DFT results

At the HSE06 level, Te substituting for Sb (site 4 of 4) in In5Al3As4Sb4 [R3m] (1 in 12) (remark: doubtful: it includes the strain energy of another functional's geometry) shows a ΔE_sub of 0.40 eV. According to MACE-MPA-0 (machine-learned potential), Sn substituting for In in CrPt6In [P4/mmm, no. 123] (1 in 4) has a ΔE_sub of 0.10 eV. According to r2SCAN, Sb substituting for S (site 2 of 3) in wurtzite-stannite Cu2MnSiS4 (1 in 16) has a ΔE_sub of 2.83 eV. According to HSE06, Ni substituting for Co in ZnCo2O4 [I41/amd] (1 in 8) (remark: doubtful: it includes the strain energy of another functional's geometry) has a ΔE_sub of 1.19 eV. According to HSE06, Zn substituting for Nb in δ′-NbN [P63/mmc, no. 194] (1 in 18) has a ΔE_sub of 3.81 eV. According to SevenNet-l3i5 (machine-learned potential), S substituting for O (next to 1 Mg and 3 Ti) in pseudobrookite-type MgTi2O5 (1 in 30) has a ΔE_sub of 4.44 eV. According to SevenNet-0+D3(BJ) (machine-learned potential), S substituting for O (site 3 of 3) in Ba4AgAuO6 [Cmcm, no. 63] (1 in 12) has a ΔE_sub of 1.23 eV. According to AM05, F substituting for O in La2BiO2 [I4/mmm] (1 in 10) (remark: doubtful: it includes the strain energy of another functional's geometry) has a ΔE_sub of -0.35 eV. At the PBEsol level, K substituting for La (next to 3 As and 3 Se) in La8As4PSe3 [R-3m, no. 166] (1 in 16) shows a ΔE_sub of 2.07 eV. At the optB88-vdW level, Sn substituting for P in Ag3PSe4 [P-43n, no. 218] (1 in 4) (remark: doubtful: it includes the strain energy of another functional's geometry) shows a ΔE_sub of -0.53 eV. According to PBEsol, Fe substituting for Co in HfCo2 [Fd-3m, no. 227] (1 in 16) has a ΔE_sub of 0.13 eV. According to rVV10, Nb substituting for Zr (next to 6 Se) in Zr2TiS2Se4 [P3m1, no. 156] (1 in 8) has a ΔE_sub of 1.62 eV. According to rVV10, Ca substituting for Cu in CuSiO3 [Pmma, no. 51] (1 in 8) (remark: not the ground state) has a ΔE_sub of -5.07 eV. According to r2SCAN, W substituting for Mo (site 2 of 3) in TiNbMo6 [P4/mmm, no. 123] (1 in 24) has a ΔE_sub of -0.08 eV. According to r2SCAN-L, Sc substituting for Ga in SC16 GaAs [Pa-3] (1 in 16) (remark: doubtful: it includes the strain energy of another functional's geometry) has a ΔE_sub of -1.13 eV. At the HSE06 level, Zn substituting for Pt (site 2 of 3) in Pt5Al [C2/m, no. 12] (1 in 30) shows a ΔE_sub of -1.06 eV.